BiTe2Br4(010) surface (P-1), Br-terminated, with BiBr beneath, from the bulk band edges by r²SCAN+rVV10 => E_vac − E_CBM 5.66 eV
gurimite (barium orthovanadate), Fe substituting for vanadium by r²SCAN with HSE06 band edges (remark: further charges may be stable) => (2−/−) level relative to the valence band maximum 3.67 eV, (2−/−) level's depth below the conduction band minimum 1.72 eV
C28H28Br2Cd2N4O10 (P-1), (011) surface, ending in H over H and H, from the bulk band edges by HSE06 hybrid DFT => E_vac − E_CBM 2.28 eV
LuAP perovskite(001) surface, O-terminated, with 2 O and Lu beneath, from the bulk band edges by r2SCAN meta-GGA => IP 6.43 eV
YbAg2(101) surface (I4/mmm), Ag-terminated, with Ag beneath by r2SCAN meta-GGA => vacuum work function 4.09 eV
Co2SeS3 (P-3m1) by r²SCAN+rVV10 => atomic volume 15.6 A^3/atom
Ge3Si13 (P1), C substituting for Ge, Wyckoff position 1a at (0, 0, 0), chemical potentials most favourable to the defect by r²SCAN with HSE06 band edges => formation energy with the Fermi level at midgap 2.16 eV
NiSc7Br12(31-42) surface (R-3), Sc-terminated, with NiSc5Br12 beneath by r²SCAN+rVV10 => offset of occupied surface levels above the VB edge 0.14 eV, mean of the two principal surface stresses (tension positive) 0.5 N/m